DFT results

Formula; Case; Theory; Remark; Result
the reaction CH3CCH* + O* → CH3CC* + OH* on Mo(321); -; optB88-vdW//rev-vdW-DF2; not checked against measurements; reaction energy at infinite separation of the adsorbed species 0.49 eV
bare Ru(0001); reaction Ni(CO)4 → Ni(CO)3* + CO* (dissociative adsorption), 1.01 nm² cell; r2SCAN+rVV10; "not checked against measurements; other bonds change too"; ΔE_rxn from the separated reactants to the product -4.24 eV